DFT results

| compound | symmetry | case | theory | remark | result |
|---|---|---|---|---|---|
| α-cristobalite SiO₂(101) with 4.9 Q3 silanols per nm² | - | etch step (*O)3SiF + HF(g) + H2O(g) → (*O)2SiF2 + *OH + H2O(g) (HF breaking the Si-O back bond, with H2O as the proton's relay), lateral cell area of 1.63 nm² | ωB97M-V//r²SCAN+rVV10 | r2SCAN+rVV10 missed its lab check on barriers; a better way to the gas may need less; a lower path may exist | overall barrier (largest rise from any state to a later one, desorption included) 1.37 eV |
| surface reaction CC(CF₃)O_ads → CF₃CO_ads + C_ads over Rh(211) | - | - | r²SCAN+rVV10//rev-vdW-DF2 | not checked against measurements; the slab's lower magnetic state isn't used | reaction energy (each species adsorbed separately) -0.16 eV |
| H1 Pd3 Tl1 | Pm3̄m, cubic | r²SCAN geometry | r²SCAN + Boltzmann transport with a constant mean free path | this method missed its lab check; the mean Hall coefficient's sign depends on the scattering that is assumed; the bands' parts of the mean Hall coefficient nearly cancel, so unequal scattering could change even its sign | ordinary weak-field Hall coefficient at 295 K (negative if electron-like) 0.740 ×10⁻¹⁰ m³/C |
| the gas-phase abstraction TiCpCl3 + H → TiCpCl2 + HCl | - | - | r²SCAN-D4//ωB97X-D3(BJ) | the same calculation in ωB97M-V missed its lab check on activation energies | activation enthalpy at 298 K (from separated reactants, doublet path) -2.1 kJ/mol |
| unpassivated, adsorbate-free Si(001) surface, 2×1 | - | reaction C2H4(g) → C2H4* (addition to dangling bonds; one C atom bonds to each site) at the two atoms of one dimer (bare Si and bare Si), 2.36 nm² slab cell | RPBE//r²SCAN+rVV10 | r2SCAN+rVV10 missed its lab check on barriers | activation barrier (from the adsorbed state) 0.04 eV; transition-state energy (relative to the separated reactants) -0.16 eV; reverse barrier 1.42 eV |
| bare Ru(0001) | - | TiBr4 adsorbed, 1.01 nm² cell, gas at 10 Pa | transition-state theory on optB88-vdW//r²SCAN+rVV10 | not checked against measurements; the adsorbed molecule has a nearly broken bond | log10 of the equilibrium fractional coverage by the intact molecule, ignoring reactions (250 °C) 0.0 |
| [MnF(H₂O)₅]²⁺ dissolved in water | - | octahedrally coordinated, four unpaired electrons, S = 2 | B3LYP-D4/C-PCM with no outer waters | - | highest harmonic wavenumber 3807 cm-1 |
| the reaction MoOCl4* → MoCl4* + O* on Si-terminated Mo5Si3(110) | - | - | harmonic transition-state theory on RPBE//rev-vdW-DF2 | it probably has a faster way to split; further bonds break past the saddle | log10 of the forward rate constant in s⁻¹ (200 °C) 9.8; log10 of the forward rate constant in s⁻¹ (300 °C) 10.3; log10 of the forward rate constant in s⁻¹ (400 °C) 10.7; log10 of the reaction probability per collision from the gas (300 °C) 0.0 |
| substitutional fluorine impurity (F_O) in an amorphous oxide of In and Ga in the atomic ratio 1:5 | - | n-type limit (EF at the CBM), ½F₂ and ½O₂ reservoirs, O site with pre-defect bonds Ga–O 1.91, 2.06, 2.07 Å and In–O 2.33 Å | HSE06 | a learned potential made the glass; not checked against measurements; one site in one model | formation energy (charge +1) -0.62 eV; formation energy (charge -1) 0.70 eV |
| a-InGaZnO₄ (cooled at 3 K/ps) with interstitial O | - | charge -1, with O bonded to Ga at 1.91 Å, Ga at 2.10 Å, In at 2.19 Å, In at 2.28 Å | r2SCAN | a learned potential made the glass | Bader charge of that O -1.32 e |
| clean Cu(111) | - | reaction CoCp2 → C10H9Co* + H* (by C-H scission; CoCp2 = bis(cyclopentadienyl)cobalt) at a full inhibitor layer of aniline (bound by aniline → C6H6N* + ½ H2; 5.4 per nm²), less one molecule per cell,, lateral cell area: 1.48 nm² | optB88-vdW//r²SCAN+rVV10 | not checked against measurements; a higher saddle may lie on the way; an unconfirmed saddle | transition-state energy (relative to the separated reactants) 2.72 eV; activation barrier (from the adsorbed state) 3.68 eV; shift of the transition-state energy by the inhibitor (inhibited less uninhibited surface, each at its best site) 2.71 eV |
| a-HfO₂ slab with 6.7 surface OH per nm² | - | reaction O-[C3H9Si]* + Hf(NMe2)4 → O-Hf(NMe2)3* + [C3H9Si]NMe2 (Hf(NMe2)4 = tetrakis(dimethylamido)hafnium) at a full inhibitor layer of hexamethyldisilazane (bound by SiMe3(NHSiMe3) + H* → SiC3H9* + SiC3H11N; 2.5 per nm²), lateral cell area: 1.19 nm² | HSE06-D3(BJ)//r²SCAN+rVV10 | not checked against measurements; one patch of a glass that a learned potential made; other bonds change too | reaction energy (from the separated reactants to the adsorbed products) -0.30 eV; reaction energy (from the separated reactants to the separated products) -0.28 eV |
| a-Ta₂O₅ slab with 4.7 surface OH per nm² | - | reaction O-H* + MoO2Cl2 → O-MoO2Cl* + HCl at a full inhibitor layer of (dimethylamino)trimethylsilane (bound by SiMe3(NMe2) + H* → SiC3H9* + C2H7N; 3.9 per nm²), lateral cell area: 1.27 nm² | HSE06-D3(BJ)//r²SCAN+rVV10 | not checked against measurements; one patch of a glass that a learned potential made; the slab has a lower form | reaction energy (from the separated reactants to the separated products) 1.03 eV |
| O vacancy in the vicinity of the a-SiO₂/a-Al₂O₃ interface | - | 4.4 Å inside amorphous Al₂O₃ from interface 1, site with 3 bonds to Al, EF set at EV of amorphous Al₂O₃, exchange with O₂ molecules | HSE06 | one site in one model; not converged with the cell's size; a lower structure may be missing; not checked against measurements | formation energy (charge +2) -1.28 eV |
| Ti at the Σ5 twist boundary on the (001) plane of bcc Mo | - | GB solute coverage = 1.01 atoms nm⁻² | r2SCAN | this method missed its lab check; the solute's site lies off the boundary plane | segregation energy from its most stable site in bulk Mo (negative if bound) (most stable site) 0.11 eV |
| gaseous RhMeCl | - | name: chloro(methyl)rhodium | PBE0-D3(BJ)//ωB97X-D3(BJ) | not checked against measurements | vertical ionization energy 8.74 eV; adiabatic ionization energy 8.62 eV; vertical electron affinity 1.48 eV; adiabatic electron affinity 2.03 eV; anion vertical detachment energy 2.59 eV |
| elementary step SiHBr₂* + * → SiHBr* + Br* on C54-TiSi₂(111) with Si termination | - | - | harmonic transition-state theory on optB88-vdW//rev-vdW-DF2 | the same calculation in rev-vdW-DF2 missed its lab check on barriers; the saddle has no imaginary mode on a rigid slab | log10 of the forward rate constant in s⁻¹ (200 °C) 11.4; log10 of the forward rate constant in s⁻¹ (300 °C) 11.6; log10 of the forward rate constant in s⁻¹ (400 °C) 11.8; log10 of the backward rate constant in s⁻¹ (300 °C, per site at unit coverages) 10.4 |
| amorphous gallium zinc oxide with an atomic Ga:Zn ratio of 1:5 | - | Zn atom (with a share of the trapped electrons; neighbours O at 1.97, 1.97 and 2.01 Å; nearest metal Zn at 2.51 Å; 5.08 Å from the defect) at an O vacancy holding one H (charge -1; as H on metal; the missing O was bonded to 4 Zn; nearest metals Zn at 1.8 Å, Zn at 1.8 Å, Zn at 2.2 Å, Zn at 2.7 Å and Zn at 3.3 Å) | r2SCAN | a learned potential made the glass; metals trap two of the electrons, and in HSE06 such forms are almost never as stable as charge +1 | gain of s electrons in the atom's sphere (relative to the same atom without the defect) 0.05 |
| bare wurtzite ZnO(10-10) | - | ordered monolayer of the thiol C4H10S (R-SH → RS* + H*, R = butyl, H* on a surface anion), Γ = 2.98 molecules nm⁻², 1/cell | BEEF-vdW on rev-vdW-DF2 geometries | not checked against measurements | reaction energy per molecule (from the uncoated surface and the gas, negative if favourable) -1.79 eV |
| SiFCH₃(a) → CH₃(a) + SiF(a) at the Si-terminated Mo₃Si(110) surface | - | - | rev-vdW-DF2 | this method missed its lab check | activation barrier from the adsorbed reactant 1.03 eV |
| glassy Ga₂O₃ | - | O atom (neighbours Ga at 1.85 Å (which has 4 O), Ga at 1.96 Å (4 O), Ga at 2.07 Å (5 O); 2.6 Å from the defect) at an O vacancy (charge +1; the missing O was bonded to 3 Ga; nearest metals Ga at 1.7 Å, Ga at 2.3 Å, Ga at 3.1 Å, Ga at 3.3 Å and Ga at 3.6 Å) | r2SCAN | a learned potential made the glass; this form is never the stable one in HSE06 | net s spin on the atom (in its PAW sphere) 0.006 electrons; net p spin on the atom (in its PAW sphere) 0.044 electrons |
| the reaction BHF* → BH* + F* on Ir(111) | - | - | optB88-vdW//rev-vdW-DF2 | not checked against measurements | reaction energy (each species adsorbed separately) 0.57 eV |
| polar orthorhombic (Pca21) HfO₂ with Al on 12.5% of the cation sites and Ta on 12.5% of the cation sites | - | fully relaxed, single Hf₂₄Al₄Ta₄O₆₄ SQS | r²SCAN+rVV10 | not checked against measurements | lattice constant a 5.274 Å; lattice constant b 4.938 Å; lattice constant c 5.009 Å |
| MgSiO₃ with an amorphous structure | - | reaction Mg-O + H2O → Mg-OH + H-O of one molecule with one Mg-O bond, at one 3.04 Å bond picked as typical, with the attacked Mg bonded to 5 O, and the leaving O to 2 Si at angles of 77° and 149° to the bond | transition-state theory on r²SCAN+rVV10 | not checked against measurements; a learned potential made the glass; other bonds change too; the search is unsure in glasses with a metal; the attacked bond doesn't fully break; counted from a lower form of the glass; no tunnelling or back reaction | log10 of the rate per bond in s⁻¹ (in equilibrium with the gas at 1 bar, 400 °C) -1.9; log10 of the rate per bond in s⁻¹ (in equilibrium with the gas at 1 bar, 900 °C) 1.2 |
| Cu(dmap)2 adsorbed on Al-terminated θ-CuAl2(001) precovered with 3.8 CH3 per nm² | - | 1.83 nm² cell, dmap: 1-dimethylamino-2-propoxide | rev-vdW-DF2 | the surface itself rearranges; the layer rearranges into a higher form than its reference, and a lower one may exist; the search may have missed a lower arrangement of the layer | net Bader charge on the adsorbate -2.34 e; work function change on adsorption -1.34 eV; highest harmonic wavenumber of the adsorbate 3055 cm-1 |
| phosphosilicate glass (P/Si molar ratio 0.125, simulated as Si₃₂P₄O₇₄) | - | reaction P-O + H2 → P-H + H-O of one molecule with one P-O bond, transition-state structure at a typical bond of length 1.57 Å, where the P under attack has 4 O neighbors and the departing O has 1 P and 1 Si, at 153° to the bond | r²SCAN+rVV10 | the glass is a bond-switching model; the highest of 2 saddles; the H passes by way of another atom; a higher saddle may lie on the way | imaginary wavenumber with the rest of the glass held still 1483 cm-1; distance from the attacked P to the leaving O 1.58 Å; distance from the attacked P to the molecule's attacking H 1.74 Å; distance from the molecule's attacking H to the transferred H 1.05 Å; distance from the leaving O to the transferred H 2.56 Å |
| a-Al₂O₃ slab with 7.2 surface OH per nm² | - | reaction O-H* + Mo(PhEt)2 → O-Mo(PhEt)(PhEt·H)* (Mo(PhEt)2 = bis(ethylbenzene)molybdenum) at a full inhibitor layer of ethanol (bound by EtOH + OH* → C2H5O* + H2O; 5.4 per nm²), less one molecule per cell,, 1.11 nm² surface unit cell, gas-phase pressure of 10 Pa | transition-state theory on r²SCAN+rVV10 | not checked against measurements; a spectator ligand has slipped on or left its metal; an unconfirmed saddle; crowded by its periodic images; one patch of a glass that a learned potential made; the slab has a lower form; with estimated vibrations | log10 of the prefactor of the reaction from the adsorbed state in s⁻¹ (250 °C) 12.2; log10 of the rate constant of the reaction from the adsorbed state in s⁻¹ (250 °C) -12.0 |
| rs-MgO (16-f.u. supercell, 1 Mg replaced with Ba) | - | stress-free, space group Im-3m, pseudocubic axes a ≤ b ≤ c | PBEsol | not checked against measurements | lattice constant a 4.333 Å; lattice constant b 4.333 Å; lattice constant c 4.333 Å; volume per formula unit 20.33 Å³ |
| Pca2_1 Hf₀.₅Zr₀.₅O₂ (011) slab in vacuum (4 cation layers) | - | spontaneous polarization along c, Hf/Zr/Hf/Zr plane sequence, 3 H₂O/37 Å² adsorbed on each face, 1 H⁺/37 Å² shifted from the + face to the − face | r²SCAN+rVV10 | not checked against measurements | effective coordination number in cation layer 1 (counted from the polarization's positive face) 6.5; effective coordination number in cation layer 2 (counted from the polarization's positive face) 6.8; effective coordination number in cation layer 3 (counted from the polarization's positive face) 6.6; effective coordination number in cation layer 4 (counted from the polarization's positive face) 6.4 |
| the gas-phase dissociation Mo(MeCp)(CO)2(NO) → Mo(CO)2(NO) + MeCp | - | - | r²SCAN-D4//ωB97X-D3(BJ) | not checked against measurements; the double hybrid and the other functionals disagree | bond dissociation energy at 0 K 4.77 eV |
| loss of one H atom from adsorbed CH₃OH to the Co(0001) surface, leaving CH₃O* and H* | - | - | rev-vdW-DF2 | this method missed its lab check | activation barrier from the adsorbed reactant 0.79 eV; energy of the transition state relative to the gas-phase reactant 0.22 eV |
| gaseous TaCl5(NHMe2) | - | name: pentachloro(dimethylamine)tantalum | ωB97M-V without VV10//ωB97X-D3(BJ) | not checked against measurements | mean static electronic polarizability 22.5 Å³ |